L12 FePd3 (No. 221), Cu substitutional on Pd, 1 in 24 by r²SCAN → density of states within about 0.4 eV of the Fermi level 0.731 states/eV per atom, spin polarisation near the Fermi level -46.60 %, net spin moment of the cell 34.94 μB, largest spin moment on one atom 3.490 μB
Bi2In2Sb2Te9 (No. 12), sheet, 2 layers by rVV10 → ionization energy 5.26 eV
TiTaW6 (No. 123), Pb substitutional on Ta, 1 in 4 by HSE → density of states within about 0.4 eV of the Fermi level 0.474 states/eV per atom
Ni3GeS2Se2 (No. 5), Cu substitutional on Ni (site 2 of 2), 1 in 12 by GGA-PBEsol → substitution energy 0.15 eV
MgGa (P-6m2), (11-20) surface, 4.7 Å film by HSE → density of states within about 0.2 eV of the Fermi level 0.332 states/eV per atom
CaZnSe2 (Cmmm) by MGGAC (remark: doubtful) → hole mass (harmonic mean over directions) 1.196 m_e
Pt4Ni (No. 87), (110) facet, 4.3 Å film by r²SCAN → work function 5.38 eV
ordered MoS1.5Te0.5 (No. 26) by sX-LDA → theoretical smallest direct gap 1.424 eV
Sb4Te3 (No. 12), Mn substitutional on Sb (site 4 of 4), 1 in 24 by LDA (remark: doubtful: the moment doesn't fit the electron count, so bands are partly filled on this k-mesh) → net spin moment of the cell 4.229 μB, largest spin moment on one atom 4.256 μB
YSc5S6 (No. 12), (010) facet, 5.5 Å film by r2SCAN+SOC → surface energy 1.09 J/m²
HfS2 (No. 227), (001) facet, 5.1 Å film by HSE → surface energy 0.54 J/m²
Sr2CoReO6 (No. 14), (010) facet, 8.3 Å film by r2SCAN+rVV10 (remark: not the ground state; doubtful: it includes the strain energy of another functional's geometry) → surface energy 1.50 J/m²
La2YGa6 (No. 166) by r²SCAN → volume 22.9 Å³ per atom
Ti2CrCoPt2Al2 (No. 115), neutral Al-on-Cr antisite defect, 32-atom cell by GGA-PBEsol → density of states within about 0.4 eV of the Fermi level 0.574 states/eV per atom, spin polarisation near the Fermi level -5.74 %, net spin moment of the cell 4.862 μB, largest spin moment on one atom 1.096 μB
Hf2VS4Te2, neutral V-on-Te antisite in a sheet, 27-atom cell by r²SCAN → height between the outermost atoms 3.841 Å, mean outward shift of the defect site's first shell of neighbours 0.253 Å, largest shift of a host atom 0.647 Å
Y3PBi2 (No. 164), (10-10) facet, 10.9 Å film by r²SCAN → density of states within about 0.2 eV of the Fermi level 0.446 states/eV per atom
HfNb3O6 (R-3), As substituting for O (3-fold site), 1 in 24 by r²SCAN (remark: doubtful: two programs disagree under PBEsol) → substitution energy 6.95 eV
Ga8N2As3PSb2 (No. 5) by PET-MAD-S 1.6 (machine-learned potential) → formation energy -0.29 eV per atom
ordered CuGa0.5Al1.5 (No. 115), neutral Al vacancy (site 3 of 3), 48-atom cell, from the pure elements by SOGGA (remark: doubtful: it includes the strain energy of another functional's geometry) → formation energy 2.18 eV
BaPd6Si4 (P-6m2), Ga substituting for Si (8-fold site), 1 in 12 by r²SCAN → substitution energy -0.22 eV
AuSn3Te4 (No. 160), neutral C interstitial defect, 32-atom cell, from the pure elements by HSE (remark: doubtful: it includes the strain energy of another functional's geometry) → formation energy 4.43 eV
Na2SrO2 (P-3m1), (11-20) surface, 7.5 Å film by GGA-PBEsol → electron affinity 1.69 eV
Ga3NPAs (No. 44), (100) facet, 3.7 Å film by HSE → mean distance to the nearest neighbour 2.104 Å, distance between the film's outermost nuclei 4.027 Å, shortest distance between two atoms 1.844 Å
CaCu2Al (No. 166) by HSE (remark: doubtful: it includes the strain energy of another functional's geometry) → formation energy -0.25 eV per atom